Simulation summary

Task: estimate the B2GP-PLYP-D3(BJ)//ωB97X-D3(BJ) result for the gas-phase electron-impact dissociative ionization e + NFCl → NF⁺ + Cl + 2e (remark: not checked against measurements).
Answer: 0 K thermochemical threshold energy 14.16 eV

Q: What does r²SCAN-D4//PBE0-D3(BJ) give for the gas-phase reaction Hf(OtBu)4 + NH3 → Hf(NH2)(OtBu)3 + tBuOH (remark: not checked against measurements; the saddle lies below the separated products; the barrier from the reactants' complex may be much higher)?
A: The ΔH‡ (298 K), one step, relative to separated reactants is 25.1 kJ/mol.

Task: estimate the PBEsol (partly with r²SCAN force constants) + T-matrix and Boltzmann transport result for C_Sb in zinc-blende GaSb (charge -1, no free-carrier scattering, 1e20 defects/cm³) (remark: the same calculation in r2SCAN missed its lab check on dopants that give free carriers; the defect's scattering is probably a little low; the host's gap nearly or wholly closes in this functional).
Answer: mean phonon scattering rate at 0.5 THz due solely to defect-induced IFC changes 0.026 ns⁻¹, mean phonon scattering rate at 1 THz due solely to defect-induced IFC changes 1.1 ns⁻¹, mean phonon scattering rate at 1.5 THz due solely to defect-induced IFC changes 32 ns⁻¹, mean phonon scattering rate at 2 THz due solely to defect-induced IFC changes 87 ns⁻¹ and mean phonon scattering rate at 3 THz due solely to defect-induced IFC changes 7.5 ns⁻¹

Q: What does r²SCAN-D4//ωB97X-D3(BJ) give for the gas-phase silylation Ru(CH3)Cp(CO)2 + SiH4 → Ru(SiH3)Cp(CO)2 + CH4 (remark: not checked against measurements; part of the path wasn't followed, so the barrier may be higher)?
A: The activation enthalpy at 298 K relative to the separated reactants on the singlet surface is 131.2 kJ/mol.